Within r2SCAN+rVV10, the reaction ZrCl4 → ZrCl3* + Cl* (dissociative adsorption) on clean TiN(100) (1.16 nm² cell) is found to have a q_Bader of the reacting Ti atom at the TS of 1.76 e, a q_Bader of the reacting Zr atom at the TS of 1.97 e and a q_Bader of the reacting Cl atom at the TS of -0.73 e.